Simulation summary

Within PBEsol, polar o-HfO2 with 3.12% of the cations replaced by Pb and 1.56% of the O sites left vacant as compensation (fully relaxed (zero stress), one Hf31PbO63 SQS realization, single ferroelectric domain, Voigt axes 1 ∥ long lattice vector and 3 ∥ P counted from fluorite) (remark: not checked against measurements) is found to have an elastic stiffness C11 of 371 GPa, an elastic stiffness C22 of 368 GPa, an elastic stiffness C33 of 367 GPa, an elastic stiffness C23 of 121 GPa, an elastic stiffness C13 of 110 GPa and an elastic stiffness C12 of 140 GPa. Within r2SCAN, wurtzite ZnO ((0001) film at -3% biaxial strain, single domain) (remark: not checked against measurements) is found to have an elastic stiffness C11 of 215 GPa, an elastic stiffness C12 of 139 GPa, an elastic stiffness C13 of 128 GPa, an elastic stiffness C33 of 286 GPa and an elastic stiffness C44 of 31 GPa. wurtzite GaN co-doped with Mg (8.33% of cation sites) and Ge (8.33% of cation sites) (zero external stress, random alloy modelled by one Ga40Mg4Ge4N48 SQS, no domain walls) was studied in LDA (remark: not checked against measurements), where its elastic stiffness C11 equals 348 GPa, its elastic stiffness C12 equals 133 GPa, its elastic stiffness C13 equals 98 GPa, its elastic stiffness C33 equals 377 GPa and its elastic stiffness C44 equals 91 GPa. polar orthorhombic (Pca21) ZrO2 with Ce on 6.25% of the cation sites ((111) film at +3% biaxial strain, one quasi-random Zr30Ce2O64 cell, single domain, axis 1 the long one and 3 along the polarization as counted from fluorite) was studied in r²SCAN+rVV10 (remark: not checked against measurements), where its elastic stiffness C11 equals 228 GPa, its elastic stiffness C22 equals 343 GPa, its elastic stiffness C33 equals 350 GPa, its elastic stiffness C23 equals 100 GPa, its elastic stiffness C13 equals 53 GPa and its elastic stiffness C12 equals 69 GPa. Within PBEsol, polar orthorhombic (Pca21) ZrO2 with N on 3.12% of the anion sites and compensating vacancies on 1.56% of the O sites ((111) film at -2% biaxial strain, Zr32O61N2 cell, single domain, axis 1 the long one and 3 along the polarization as counted from fluorite) (remark: not checked against measurements) is found to have an elastic stiffness C11 of 400 GPa, an elastic stiffness C22 of 391 GPa, an elastic stiffness C33 of 383 GPa, an elastic stiffness C23 of 141 GPa, an elastic stiffness C13 of 136 GPa and an elastic stiffness C12 of 173 GPa. wurtzite AlN co-doped with Zn (25% of cation sites) and Zr (25% of cation sites) (zero external stress, random alloy modelled by one Al24Zn12Zr12N48 SQS, no domain walls) was studied in r2SCAN (remark: not checked against measurements), where its elastic stiffness C11 equals 274 GPa, its elastic stiffness C12 equals 137 GPa, its elastic stiffness C13 equals 122 GPa, its elastic stiffness C33 equals 206 GPa and its elastic stiffness C44 equals 84 GPa. Zr-doped wurtzite AlN with Zr on 6.25% of cation sites and charge-compensating vacancies on 2.08% of cation sites (zero external stress, random alloy modelled by one Al44Zr3N48 SQS, no domain walls) was studied in r2SCAN (remark: not checked against measurements), where its elastic stiffness C11 equals 368 GPa, its elastic stiffness C12 equals 141 GPa, its elastic stiffness C13 equals 109 GPa, its elastic stiffness C33 equals 318 GPa and its elastic stiffness C44 equals 114 GPa. wurtzite GaN with Mg on 8.33% of the cation sites and Ti on 8.33% of the cation sites ((0001) film at +2% biaxial strain, one quasi-random Ga40Mg4Ti4N48 cell, single domain) was studied in r2SCAN (remark: not checked against measurements), where its elastic stiffness C11 equals 299 GPa, its elastic stiffness C12 equals 105 GPa, its elastic stiffness C13 equals 94 GPa, its elastic stiffness C33 equals 298 GPa and its elastic stiffness C44 equals 92 GPa. Ce-doped polar orthorhombic HfO2 (Pca2₁) with Ce on 6.25% of cation sites (one Hf30Ce2O64 quasi-random supercell as a single-domain (111) film, equibiaxial strain of -3%, Voigt axes set with 1 on the long axis and 3 on the polarization vector counted from the fluorite structure) was studied in r2SCAN (remark: not checked against measurements), where its elastic stiffness C11 equals 438 GPa, its elastic stiffness C22 equals 430 GPa, its elastic stiffness C33 equals 415 GPa, its elastic stiffness C23 equals 152 GPa, its elastic stiffness C13 equals 147 GPa and its elastic stiffness C12 equals 185 GPa. Within PBEsol, Ti-doped polar orthorhombic Hf0.5Zr0.5O2 (Pca2₁) with Ti on 6.25% of cation sites (one Hf15Zr15Ti2O64 quasi-random supercell as a single-domain (001) film, equibiaxial strain of +2%, Voigt axes set with 1 on the long axis and 3 on the polarization vector counted from the fluorite structure) (remark: not checked against measurements) is found to have an elastic stiffness C11 of 211 GPa, an elastic stiffness C22 of 347 GPa, an elastic stiffness C33 of 339 GPa, an elastic stiffness C23 of 105 GPa, an elastic stiffness C13 of 61 GPa and an elastic stiffness C12 of 60 GPa. Within LDA, polar orthorhombic (Pca21) ZrO2 with uncompensated vacancies on 4.69% of the O sites (stress-free, Zr32O61 cell, single domain, axis 1 the long one and 3 along the polarization as counted from fluorite) (remark: not checked against measurements) is found to have an elastic stiffness C11 of 384 GPa, an elastic stiffness C22 of 362 GPa, an elastic stiffness C33 of 300 GPa, an elastic stiffness C23 of 117 GPa, an elastic stiffness C13 of 122 GPa and an elastic stiffness C12 of 166 GPa. Within PBEsol, ZrO2 in the polar orthorhombic Pca2_1 structure with Y replacing 6.25% of the cations and O vacancies on 1.56% (compensating) and 1.56% (uncompensated) of the O sites (fully relaxed (zero stress), one Zr30Y2O62 SQS realization, single ferroelectric domain, Voigt axes 1 ∥ long lattice vector and 3 ∥ P counted from fluorite) (remark: not checked against measurements) is found to have an elastic stiffness C11 of 339 GPa, an elastic stiffness C22 of 355 GPa, an elastic stiffness C33 of 348 GPa, an elastic stiffness C23 of 123 GPa, an elastic stiffness C13 of 114 GPa and an elastic stiffness C12 of 142 GPa. polar orthorhombic (Pca21) Hf0.5Zr0.5O2 with Sr on 3.12% of the cation sites and compensating vacancies on 1.56% of the O sites ((111) film at +1% biaxial strain, one quasi-random Zr16Hf15SrO63 cell, single domain, axis 1 the long one and 3 along the polarization as counted from fluorite) was studied in PBEsol (remark: not checked against measurements), where its elastic stiffness C11 equals 332 GPa, its elastic stiffness C22 equals 358 GPa, its elastic stiffness C33 equals 357 GPa, its elastic stiffness C23 equals 117 GPa, its elastic stiffness C13 equals 102 GPa and its elastic stiffness C12 equals 128 GPa. Within r²SCAN+rVV10, wurtzite GaN alloyed with Sc at 25% of the cation sites ((0001) film, equibiaxial strain -2%, one SQS realization (Ga36Sc12N48), single polarization domain) (remark: not checked against measurements) is found to have an elastic stiffness C11 of 322 GPa, an elastic stiffness C12 of 161 GPa, an elastic stiffness C13 of 129 GPa, an elastic stiffness C33 of 316 GPa and an elastic stiffness C44 of 71 GPa. Pca2₁ ZrO2 with Gd on 3.12% and Nb on 3.12% of the cation sites (fully relaxed (zero stress), one Zr30GdNbO64 SQS realization, single ferroelectric domain, Voigt axes 1 ∥ long lattice vector and 3 ∥ P counted from fluorite) was studied in HSE06 (remark: not checked against measurements), where its elastic stiffness C11 equals 330 GPa, its elastic stiffness C22 equals 395 GPa, its elastic stiffness C33 equals 387 GPa, its elastic stiffness C23 equals 128 GPa, its elastic stiffness C13 equals 94 GPa and its elastic stiffness C12 equals 126 GPa. polar o-HfO2 with 3.12% of the cations replaced by Ba and 1.56% of the O sites left vacant as compensation (one Hf31BaO63 quasi-random supercell as a single-domain (001) film, equibiaxial strain of -1%, Voigt axes set with 1 on the long axis and 3 on the polarization vector counted from the fluorite structure) was studied in LDA (remark: not checked against measurements), where its elastic stiffness C11 equals 437 GPa, its elastic stiffness C22 equals 382 GPa, its elastic stiffness C33 equals 391 GPa, its elastic stiffness C23 equals 135 GPa, its elastic stiffness C13 equals 139 GPa and its elastic stiffness C12 equals 180 GPa. Within r²SCAN+rVV10, Pca2₁ HfO2 with Al on 3.12% and V on 3.12% of the cation sites (fully relaxed (zero stress), one Hf30AlVO64 SQS realization, single ferroelectric domain, Voigt axes 1 ∥ long lattice vector and 3 ∥ P counted from fluorite) (remark: not checked against measurements) is found to have an elastic stiffness C11 of 332 GPa, an elastic stiffness C22 of 393 GPa, an elastic stiffness C33 of 397 GPa, an elastic stiffness C23 of 128 GPa, an elastic stiffness C13 of 97 GPa and an elastic stiffness C12 of 125 GPa. wurtzite Al0.67Sc0.33N co-doped with Ca (8.33% of cation sites) and Hf (8.33% of cation sites) (zero external stress, random alloy modelled by one Al24Sc16Hf4Ca4N48 SQS, no domain walls) was studied in r2SCAN (remark: not checked against measurements), where its elastic stiffness C11 equals 265 GPa, its elastic stiffness C12 equals 148 GPa, its elastic stiffness C13 equals 129 GPa, its elastic stiffness C33 equals 155 GPa and its elastic stiffness C44 equals 98 GPa. wurtzite ZnO with Si on 2.08% of the cation sites and compensating vacancies on 2.08% of the cation sites (stress-free, one quasi-random Zn46SiO48 cell, single domain) was studied in HSE06 (remark: not checked against measurements), where its elastic stiffness C11 equals 199 GPa, its elastic stiffness C12 equals 111 GPa, its elastic stiffness C13 equals 96 GPa, its elastic stiffness C33 equals 206 GPa and its elastic stiffness C44 equals 42 GPa. wurtzite AlN co-doped with Ca (8.33% of cation sites) and Ti (8.33% of cation sites) ((0001) film, equibiaxial strain +3%, one SQS realization (Al40Ca4Ti4N48), single polarization domain) was studied in LDA (remark: not checked against measurements), where its elastic stiffness C11 equals 295 GPa, its elastic stiffness C12 equals 116 GPa, its elastic stiffness C13 equals 120 GPa, its elastic stiffness C33 equals 198 GPa and its elastic stiffness C44 equals 113 GPa. Within LDA, wurtzite Al0.75Sc0.25N co-doped with Mg (4.17% of cation sites) and Zr (4.17% of cation sites) (zero external stress, random alloy modelled by one Al32Sc12Zr2Mg2N48 SQS, no domain walls) (remark: not checked against measurements) is found to have an elastic stiffness C11 of 308 GPa, an elastic stiffness C12 of 154 GPa, an elastic stiffness C13 of 138 GPa, an elastic stiffness C33 of 202 GPa and an elastic stiffness C44 of 98 GPa. polar o-ZrO2 with 6.25% of the cations replaced by Lu and 1.56% of the O sites left vacant as compensation (one Zr30Lu2O63 quasi-random supercell as a single-domain (001) film, equibiaxial strain of -2%, Voigt axes set with 1 on the long axis and 3 on the polarization vector counted from the fluorite structure) was studied in PBEsol (remark: not checked against measurements), where its elastic stiffness C11 equals 408 GPa, its elastic stiffness C22 equals 373 GPa, its elastic stiffness C33 equals 394 GPa, its elastic stiffness C23 equals 145 GPa, its elastic stiffness C13 equals 137 GPa and its elastic stiffness C12 equals 193 GPa. Within PBEsol, Pca2₁ Hf0.5Zr0.5O2 with Sc on 3.12% and P on 3.12% of the cation sites (fully relaxed (zero stress), one Hf15Zr15ScPO64 SQS realization, single ferroelectric domain, Voigt axes 1 ∥ long lattice vector and 3 ∥ P counted from fluorite) (remark: not checked against measurements) is found to have an elastic stiffness C11 of 338 GPa, an elastic stiffness C22 of 354 GPa, an elastic stiffness C33 of 352 GPa, an elastic stiffness C23 of 128 GPa, an elastic stiffness C13 of 111 GPa and an elastic stiffness C12 of 133 GPa. Within LDA, AlN in the B4 (wurtzite) structure (stress-free, single domain) is found to have an elastic stiffness C11 of 396 GPa, an elastic stiffness C12 of 144 GPa, an elastic stiffness C13 of 112 GPa, an elastic stiffness C33 of 371 GPa and an elastic stiffness C44 of 116 GPa.